Computed values

compound; symmetry; system; method; remark; result
LaCO3F; P-62m; +1.2% shear strain between [0001] and [11-20]; hybrid DFT (HSE06); -; computed band gap E_g 6.84 eV
Hf2N2O; I4/mmm; -; DFT (PBEsol); -; B_0 170 GPa
AlZnZr2; P4/mmm; -; DFT (r2SCAN); -; V/N 18.7 Å^3/atom
SnPb2CaTe4; P4/mmm; -1.2% biaxial strain in the (001) plane; DFT (PBEsol); -; frequency of the lowest Γ-point optical mode (negative values denote imaginary frequencies) 24.14 cm⁻¹
Zn2AuZr; P4/mmm; -; DFT (PBEsol); without LO-TO splitting; maximum zone-center phonon frequency (no LO-TO splitting) 222 cm⁻¹
ordered Ge0.8Sn0.2S0.6Se0.4; Imm2; -; PET-OMAD-S (machine-learned potential); -; formation energy per atom -0.29 eV per atom
Zn2SSe; R3m; -1% biaxial strain in the (0001) plane; PBEsol on HSE06 bands with spin–orbit coupling; -; "isotropic average of the electron mobility at T = 300 K 531.7 cm2/V·s; mean μ_e in the strained plane at 300 K 526.7 cm2/V·s; electron mobility perpendicular to the strained plane at 300 K 541.7 cm2/V·s; Tr(μ_h)/3 at T = 300 K 90.27 cm2/V·s; mean in-plane hole mobility at 300 K (plane of strain) 121.4 cm2/V·s; μ_h (300 K, perpendicular to the strained plane) 28.00 cm2/V·s"
GeC; P-6m2; -1% biaxial strain in the (0001) plane; hybrid DFT (HSE06); -; computed band gap E_g 1.20 eV